crystal & space group & case & method & remark & surface energy [J/m2] \\
\hline
GaCu2ScO4(11-20) surface & P-3m1 & film 6.2 angstroms in thickness & DFT-LDA & doubtful: it includes the strain energy of another functional's geometry & 1.13 \\
VTa2N3(10-11) surface & P-62m & film 9.6 angstroms in thickness & SevenNet-0 (machine-learned potential) & - & 1.19 \\
ZrVC2 & R-3m & (10-10) surface, 3.6 Å film & MACE-MPA-0 (machine-learned potential) & - & 2.62 \\
WSiC2(11-20) surface & R3m & film 9.3 angstroms in thickness & r²SCAN & doubtful: it includes the strain energy of another functional's geometry & 2.07 \\
Al2Ga3P4As(11-20) surface & R3m & film 7.9 angstroms in thickness & GGA-PBE & - & 0.75 \\
TiHfGeSi3(100) surface & C2 & film 8.6 angstroms in thickness & optB88-vdW & doubtful: it includes the strain energy of another functional's geometry & 1.69 \\
Lu2Se3 & Immm & (010) surface, 8.3 Å film & r²SCAN & - & 0.48 \\
WNbC2(110) surface & P4/mmm & film 4.4 angstroms in thickness & optB86b-vdW & doubtful: it includes the strain energy of another functional's geometry & 1.62 \\
SnSiO4 & P-421m & (100) surface, 9.1 Å film & DFT-LDA & doubtful: it includes the strain energy of another functional's geometry & 1.41 \\
Al2SrSi2(10-11) surface & P-3m1 & film 9.7 angstroms in thickness & SevenNet-l3i5 (machine-learned potential) & - & 0.60 \\
Zn2CdSSe2(010) surface & Cm & film 6.1 angstroms in thickness & GGA-PBE & - & 0.33 \\
FeB-type hafnium monosilicide(001) surface & Pnma & film 10.5 angstroms in thickness & PET-OMat-S (machine-learned potential) & - & 2.20 \\